Calculated properties

transition-state theory on rev-vdW-DF2//r²SCAN+rVV10 gives PH3 adsorbed on dried amorphous SiO2, with strained, exposed Si and 1.4 free OH per nm² (1.45 nm² cell) (remark: not checked against measurements; one patch of a glass that a learned potential made; the slab has a lower form) an activation energy for molecular desorption from the Arrhenius equation at 250 °C of 0.48 eV, a log10 of the first-order rate constant for molecular desorption in s⁻¹ at 150 °C of 9.9, a log10 of the first-order rate constant for molecular desorption in s⁻¹ at 250 °C of 11.0, a log10 of the first-order rate constant for molecular desorption in s⁻¹ at 350 °C of 11.7 and a log10 of the first-order rate constant for molecular desorption in s⁻¹ at 450 °C of 12.2.

transition-state theory on optB88-vdW//r²SCAN+rVV10 gives MoCl5 adsorbed on a full inhibitor layer of (dimethylamino)dimethyl(octyl)silane (bound by SiMe2(nOct)(NMe2) → SiC11H26N* + CH3*; 1.3 per nm²) on W(110) (clean surface) (1.48 nm² periodic slab model) (remark: not checked against measurements; the inhibitors move aside, over an unknown barrier; with estimated vibrations) an activation energy for molecular desorption from the Arrhenius equation at 400 °C of 5.26 eV, a log10 of the first-order rate constant for molecular desorption in s⁻¹ at 250 °C of -32.0, a log10 of the first-order rate constant for molecular desorption in s⁻¹ at 400 °C of -20.7 and a log10 of the first-order rate constant for molecular desorption in s⁻¹ at 550 °C of -13.6.